First-principles data

r2SCAN+rVV10 predicts that BaPd2Sb2 (P21/m) has a L* (CIELAB colour) of 72, an a* (CIELAB colour) of 9, a CIELAB b* of 22 and a CIELAB chroma of 24.
DFT (r2SCAN) gives N2 Ti1 V1 (P4/mmm, no. 123) an average volume of titanium atoms by Bader partitioning of 7.5 Å^3, an average volume of vanadium atoms by Bader partitioning of 7.9 Å^3 and an average volume of nitrogen atoms by Bader partitioning of 10.9 Å^3.
r2SCAN+rVV10 predicts that ordered Rb2Sn0.5Si0.5S3 (Cm, no. 8) has a Rb 4p orbital occupancy per atom of 6.0, a mean energy of the filled rubidium 4p states measured from the valence band edge of -9.89 eV, a Sn 5s orbital occupancy per atom of 1.1, a mean energy of the filled tin 5s states measured from the valence band edge of -8.00 eV, a Sn 5p orbital occupancy per atom of 2.0 and a Si 3p orbital occupancy per atom of 2.2.
DFT (r2SCAN) predicts that B1 Li1 O3 Rb2 (C2, no. 5) has a hull distance of 0.0 meV atom⁻¹, a cohesive energy per atom of 4.73 eV/atom and a crystal density of 3.73 g/cm^3.
DFT (r2SCAN) predicts that the 193Ir Mössbauer spectrum of Fe1 Ir2 (Cm, no. 8) has an average isomer shift relative to Ir metal of 0.40 mm/s.
DFT (r2SCAN) gives Cr1 Fe6 V1 (Pm-3, no. 200) a theoretical E_gap of 0.00 eV.
DFT (r2SCAN) gives Ge1 Pd2 Rh1 (Fmmm, no. 69) a shortest Rh–Ge bond length of 2.43 Å and a shortest Pd–Ge bond length of 2.49 Å.
r2SCAN+rVV10 gives Fr1 Hg1 I3 (C2/m, no. 12) a theoretical E_gap of 2.11 eV.
DFT (r2SCAN) gives Ge3 Hf3 V2 (P6_3/mcm, no. 193) a Ge 4p orbital occupancy per atom of 3.1 and a mean energy of the filled germanium 4p states measured from the Fermi level of -3.53 eV.
r2SCAN+rVV10 predicts that Cs2 O1 Se2 Si1 (C2/m, no. 12) has a theoretical smallest direct gap of 3.32 eV.
hybrid DFT (HSE06) predicts that Cr1 F3 K3 O3 (R3, no. 146) has a theoretical smallest direct gap of 4.02 eV and a theoretical band gap with SOC of 4.02 eV.
DFT (r2SCAN) predicts that Ni1 P1 Ti1 (P2_1/m, no. 11) has a mean atomic volume of 12.3 Å³ per atom.
r2SCAN+SOC gives rubidium difluorophosphate (Pnma, no. 62) a valence-band spin splitting Δ_v of 0.00 meV, a k-linear spin-splitting coefficient of the valence band of 0.00 eV Å, a spin-splitting energy ΔE (CB) of 0.00 meV and a k-linear conduction-band spin-splitting coefficient of 0.00 eV Å.
r2SCAN+rVV10 gives KZnNpSe3 (Cmcm) a modulus of the Np atomic spin moment with SO coupling of 3.59 μ_B and a net spin moment with SOC of 3.87 μB per formula unit.
DFT (r2SCAN) gives ordered LiHg0.2Cd0.8 (P4/mmm, no. 123) a Hg 5d orbital occupancy per atom of 10, a mean energy of the filled mercury 5d states measured from the Fermi level of -7.65 eV, a Cd 4d orbital occupancy per atom of 10 and a mean energy of the filled cadmium 4d states measured from the Fermi level of -9.11 eV.
r2SCAN+rVV10 gives C8H8ClNO6 (P-1, no. 2) a theoretical E_gap of 2.77 eV.